First-principles data

Crystal, Space group, Method, Remark, E_form [eV atom⁻¹]
Cd1 Se4 Te1 Zn4, Imm2, r2SCAN+D3(BJ), doubtful: it includes the strain energy of another functional's geometry, -0.73
Cr1 P1 S4, C2/m, rVV10, -, -0.55